Computed values

When the reaction Mo(CO)6 → Mo(CO)5* + CO at a full inhibitor layer of 1,2,4-triazole (bound by triazole + OH* → C2H2N3* + H2O; 3.4 per nm²) on amorphous SiO2 with 4.1 OH per nm² (1.45 nm² cell, gas at 10 Pa) is calculated with transition-state theory on ωB97M-V//r2SCAN+rVV10 (remark: not checked against measurements; one patch of a glass that a learned potential made; the slab has a lower form; with estimated vibrations), the log10(net TOF / s⁻¹) at 150 °C, without competing reactions is -13.1, the log10(net TOF / s⁻¹) at 250 °C, without competing reactions is -10.7 and the log10(net TOF / s⁻¹) at 350 °C, without competing reactions is -9.0.
When the reaction N-H* + Hf(NMe2)4 → N-Hf(NMe2)3* + HNMe2 (Hf(NMe2)4 = tetrakis(dimethylamido)hafnium) at a full inhibitor layer of 1,2,4-triazole (bound by triazole + NH2* → C2H2N3* + NH3; 3.4 per nm²) on amorphous Si3N4 with 4.3 NH2 and 4.3 NH per 100 Å² of surface (supercell area 1.16 nm², p_gas = 10 Pa) is calculated with transition-state theory on HSE06-D3(BJ)//r2SCAN+rVV10 (remark: not checked against measurements; its edge-sharing tetrahedra may be unusually reactive; no saddle was found; one patch of a glass that a learned potential made; the products lie above the transition state; the slab has a lower form; with estimated vibrations), the log10(net TOF / s⁻¹) at 150 °C, without competing reactions is -10.6, the log10(net TOF / s⁻¹) at 250 °C, without competing reactions is -9.8 and the log10(net TOF / s⁻¹) at 350 °C, without competing reactions is -9.2.
When the reaction Hf(MeCp)2Me(OMe) → C14H19HfO* + H* (by C-H scission; Hf(MeCp)2Me(OMe) = methoxo(methyl)bis(methylcyclopentadienyl)hafnium) at a full inhibitor layer of acetic acid (bound by AcOH → C2H3O2* + ½ H2; 7.6 per nm²) on clean Ru(0001) surface (supercell area 1.57 nm², p_gas = 10 Pa) is calculated with transition-state theory on r2SCAN+rVV10 (remark: not checked against measurements; from a constrained structure, not a true saddle; the final products' energy is unknown; the inhibitors move aside, over an unknown barrier; with estimated vibrations), the log10(net TOF / s⁻¹) at 150 °C, without competing reactions is -47.3, the log10(net TOF / s⁻¹) at 250 °C, without competing reactions is -39.2 and the log10(net TOF / s⁻¹) at 350 °C, without competing reactions is -33.6.